DFT results

Hg₂KMo₂NbSe₄Te₂ [#63] by r²SCAN+rVV10 → formation energy per atom -0.68 eV per atom
Hf₃K₂O₈ [#11] by r²SCAN0 → formation energy per atom -3.02 eV per atom
ScMgTiB6 [P6mm] by r²SCAN → formation energy per atom -0.72 eV per atom
GeHgSr₂ [#225] by r²SCAN → formation energy per atom -0.65 eV per atom
As₅CaCo₄GeNaTi₂W₂ [#6] by r²SCAN → formation energy per atom -0.48 eV per atom
Pt₂Re [#164] by optB86b-vdW → formation energy per atom -0.07 eV per atom
ordered Hf₀.₅Zr₀.₅N [#141] by r²SCAN → formation energy per atom -1.91 eV per atom
LiSbZn₂ [#225] by r²SCAN → formation energy per atom 0.01 eV per atom
CaCu₂H₆K [#225] by r²SCAN → formation energy per atom -0.22 eV per atom
MnAlAsSe [R3m] by r²SCAN → formation energy per atom -0.76 eV per atom
Br₄CdTeZn₂ [#119] by r²SCAN → formation energy per atom -0.88 eV per atom
GeSbSe [P-3m1] by rev-vdW-DF2 → formation energy per atom -0.11 eV per atom